DFT results

trigonal WSeTe (P-3m1, no. 164) was studied in r2SCAN+rVV10, where its computed energy band gap equals 0.6 eV.